Simulation summary

compound	space group	method	remark	result
C4H5N5O4	Pc	HSE06	-	theoretical least direct gap 2.47 eV; theoretical band gap with spin-orbit coupling 2.45 eV
ordered NiIn0.5Al0.5	P4/mmm	r²SCAN	-	states at the Fermi level per eV per atom of its element (Ni 3d) 0.50; states at the Fermi level per eV per atom of its element (In 5s) 0.045; states at the Fermi level per eV per atom of its element (In 5p) 0.28; states at the Fermi level per eV per atom of its element (Al 3p) 0.24
Pd5Au4	C2/m	r²SCAN	metallic, and in good metals electrons carry most of the heat	bulk over shear modulus 5.18; longitudinal sound speed 3.76 km/s; transverse sound speed 1.47 km/s; mean sound speed 1.67 km/s; Debye temperature 197 K; minimum lattice thermal conductivity 0.59 W/(m K)
Ruddlesden-Popper Sr3Fe2O7	-	r²SCAN+U	-	resistivity times mean free path along worst axis 393 ×10⁻¹⁶ Ω m²; spin polarisation of current 100 %